Computed values

wurtzite AlN with Hf on 6.25% of the cation sites and compensating vacancies on 2.08% of the cation sites ((0001) film at 0% biaxial strain, one quasi-random Al44Hf3N48 cell) was studied in r2SCAN (remark: not checked against measurements), where its ε<sub>⊥</sub>(0) relative to c at fixed strain equals 8.27 and its static dielectric constant along c at fixed strain equals 10.02.

Within HSE06, wurtzite GaN with Ca on 8.33% of the cation sites and Hf on 8.33% of the cation sites (stress-free, one quasi-random Ga40Ca4Hf4N48 cell) (remark: not checked against measurements) is found to have an ε<sub>⊥</sub>(0) relative to c at fixed strain of 9.98 and a static dielectric constant along c at fixed strain of 11.97.

Sc-doped wurtzite GaN with Sc on 33.3% of cation sites ((0001) thin film under +2% biaxial strain, one quasirandom Ga<sub>32</sub>Sc<sub>16</sub>N<sub>48</sub> supercell) was studied in r2SCAN+rVV10 (remark: not checked against measurements), where its ε<sub>⊥</sub>(0) relative to c at fixed strain equals 11.12 and its static dielectric constant along c at fixed strain equals 14.83.

Within PBEsol, Mg and Sn co-doped wurtzite GaN (4.17% and 4.17% of cation sites, respectively) (relaxed lattice parameters and positions (zero stress), one Ga<sub>44</sub>Mg<sub>2</sub>Sn<sub>2</sub>N<sub>48</sub> SQS, no configurational averaging) (remark: not checked against measurements) is found to have an ε<sub>⊥</sub>(0) relative to c at fixed strain of 10.28 and a static dielectric constant along c at fixed strain of 11.44.

Within PBEsol, La-doped wurtzite Al<sub>0.83</sub>Sc<sub>0.17</sub>N with La on 4.17% of cation sites (relaxed lattice parameters and positions (zero stress), one Al<sub>38</sub>Sc<sub>8</sub>La<sub>2</sub>N<sub>48</sub> SQS, no configurational averaging) is found to have an ε<sub>⊥</sub>(0) relative to c at fixed strain of 10.08 and a static dielectric constant along c at fixed strain of 12.56.

Within r2SCAN+rVV10, wurtzite-phase ZnO with an uncompensated oxygen vacancy concentration of 2.08% of O sites (Zn<sub>48</sub>O<sub>47</sub> supercell, zero stress) (remark: not checked against measurements) is found to have an ε<sub>⊥</sub>(0) relative to c at fixed strain of 8.99 and a static dielectric constant along c at fixed strain of 9.76.

Within r2SCAN, Be-substituted wurtzite AlN, 6.25% on cation sites, with 2.08% of N sites vacant to compensate (relaxed lattice parameters and positions (zero stress), one Al<sub>45</sub>Be<sub>3</sub>N<sub>47</sub> SQS, no configurational averaging) is found to have an ε<sub>⊥</sub>(0) relative to c at fixed strain of 7.98 and a static dielectric constant along c at fixed strain of 9.36.

wz-GaN ((0001) growth plane, +2% biaxial strain) was studied in r2SCAN+rVV10 (remark: not checked against measurements), where its ε<sub>⊥</sub>(0) relative to c at fixed strain equals 10.20 and its static dielectric constant along c at fixed strain equals 10.78.